DFT results

Within PET-OMat-S (machine-learned potential), Sr2RhZn (P21/m) is found to have a ΔE$_{f}$ of -0.33 eV/atom.

Ba2AgAuIn (Imm2) (-1.2% uniaxial strain along [010]) was studied in DFT-r2SCAN, where its unit-cell parameter a equals 4.856 Å, its b-axis lattice constant equals 9.806 Å, its c lattice constant equals 6.509 Å, its crystallographic density D$_{x}$ equals 7.439 g/cm³, its average nearest-neighbor distance ⟨d$_{NN}$⟩ equals 3.132 Å and its minimum first-shell coordination distance d$_{min}$ of Ag equals 2.921 Å.

the chromium cobalt germanide Cr$_{2}$CoGe (P4/mmm) was studied in DFT-r2SCAN (remark: without LO-TO splitting), where its highest-frequency Γ mode without LO–TO splitting equals 314 1/cm.

ordered MgSi$_{0.5}$Ge$_{0.5}$O$_{3}$ (C2/m) was studied in rigid-ion Morse (force field), where its bulk modulus B equals 203 GPa.